Q: What does DFT (PBEsol) give for HfTi₂N₃ (P-3m1, #164)?
A: The lattice constant a is 3.055 Å and the lattice constant c is 14.88 Å.

Q: What does DFT (PBE) give for Sb substituting for Ge (site 2 of 4) in Ge4Si3C (Pm) (12.5% Sb)?
A: The lattice constant a is 6.664 Å, the lattice constant b is 3.854 Å, the lattice constant c is 6.593 Å, the mean distance from the doped site to its 4 nearest neighbours is 2.610 Å and the change in volume per atom is 3.487 %.